{"formula": "heavily bismuth-doped SiGe (F-43m, 1.5×10²¹ dopant atoms/cm³ on 6.25% of the silicon sites)", "case": "long-range-ordered alloy, regularly spaced neutral dopants, constrained to the pristine r2SCAN cell, no SO coupling", "xc": "LAK on r²SCAN geometries", "remark": "not checked against measurements; the mass is rough, as the band is strongly mixed", "v_doped/v_undoped (band velocity at the Fermi surface, supercell folding corrected)": 0.97}
{"formula": "adsorbed Au cluster of size n = 2 on Ru(0001)", "case": "no reaction with the surface", "xc": "RPBE", "remark": "the same calculation in r2SCAN+rVV10 missed its lab check", "energy of the heaped or upright form less the flat-lying form [eV]": 1.32}